First-principles data

hydroxylated α-cristobalite SiO2(101) (single silanols, 4.9 OH/nm²), gain peak (mostly the O-H stretch of OH bonded to Ru) in the infrared difference spectrum (after less before, reacting groups only, field normal to the surface, 20 cm-1 line width) of the step O-Ru(C5H5)* + H2O → O-Ru(OH)* + CpH (earlier: RuCp2 binds at O-H and loses Cp as CpH), 1.6 nm² surface cell by r2SCAN+rVV10 (remark: not checked against measurements; the product may have lower forms) → infrared intensity gained (per cell, as that of one line of the same height) 23 km/mol